Computed values

ordered Rb1.5Li0.5O in Pn-3m, cubic by r²SCAN+rVV10 → theoretical energy gap 1.36 eV